DFT results

When the (11-20) surface of LaPd2Ga in R-3m (4.4 Å film) is calculated with r²SCAN+SOC, the specific surface energy is 1.13 J/m2.
We ran DFT-r2SCAN on a (10-11)-oriented surface of MgPd<sub>6</sub>Ga<sub>8</sub> in R-3, rhombohedral (d<sub>slab</sub> = 11.8 Å) and found that its specific surface energy is 1.30 J/m2.
When the (110) surface of Y5PdIn4 in P4/mmm (7.4 Å film) is calculated with HISS (remark: doubtful: it includes the strain energy of another functional's geometry), the specific surface energy is 0.98 J/m2.
We ran DFT-r2SCAN on the (110) surface of VCr2Mn in F-43m (4.0 Å film) (remark: doubtful: the cells may be in different spin or electronic states, so their differences needn't come from the stated change) and found that its specific surface energy is 2.38 J/m2.
We ran r²SCAN+rVV10 on the (110) surface of Sc3PdNi2 in P4/mmm (4.5 Å film) and found that its specific surface energy is 1.49 J/m2.
We ran DFT-HSE06 on the (100) surface of BaAgSF in P4/nmm (16.8 Å film) and found that its specific surface energy is 0.60 J/m2.
We ran DFT-HSE06 on the (110) surface of Ta2WCu in P4/mmm (11.5 Å film) (remark: doubtful: it includes the strain energy of another functional's geometry) and found that its specific surface energy is 2.66 J/m2.
We ran SevenNet-l3i5 (machine-learned potential) on a (110)-oriented surface of Mg<sub>4</sub>Sc<sub>3</sub>Ag in P4/mmm, tetragonal (d<sub>slab</sub> = 9.8 Å) and found that its specific surface energy is 0.75 J/m2.